When LaInBi2 (space group P4/mmm) is calculated with r2SCAN+rVV10, the unscreened Drude ħω_p is 6.72 eV, the smallest eigenvalue of the unscreened plasma frequency tensor is 5.32 eV, the lowest plasmon energy is 12.58 eV, the plasmonic quality factor −ε1/ε2 at 633 nm is 0.58, the αs (opaque sample) is 27 % and the T_lum (film thickness 10 nm) is 27 %. When Hf2ZrNi2Pd2P4 (space group Pm) is calculated with r2SCAN, the computed band gap including spin-orbit coupling is 0.00 eV. We ran r2SCAN on Ca2LaZn4 (space group Immm) and found that its ε′(633 nm) is -14 and its ε″(633 nm) is 11. When Ag3Zn13 (space group Amm2) is calculated with r2SCAN, the intensity reflection coefficient at 450 nm is 83 %, the intensity reflection coefficient at 550 nm is 87 %, the intensity reflection coefficient at 633 nm is 88 % and the intensity reflection coefficient at 650 nm is 88 %. When CsRbTeF6 (space group P3) is calculated with HSE06, the computed min. direct gap is 6.23 eV, the computed band gap including spin-orbit coupling is 6.01 eV and the computed smallest direct gap including spin–orbit coupling (SOC) is 6.07 eV. When Ca6PdBi2 (space group P-62m) is calculated with r2SCAN+rVV10, the resistivity–mean free path product along the worst axis is 113 ×10⁻¹⁶ Ω m² and the spin polarisation of the current is 8 %. We ran r2SCAN on Mn2Ni2IrPtAl2 (space group P-4m2) and found that its magnetisation μ0M is 1.07 T and its Fermi-level spin polarization is -27 %. We ran r2SCAN+rVV10 on C10H4Cl4N2O2 (space group C2/c) and found that its carbon 2p occupation number per atom is 2.4, its band center ε_2p − E_VBM of occupied C states is -5.67 eV, its hydrogen 1s occupation number per atom is 0.6, its band center ε_1s − E_VBM of occupied H states is -5.67 eV, its oxygen 2p occupation number per atom is 4.2 and its band center ε_2p − E_VBM of occupied O states is -6.05 eV.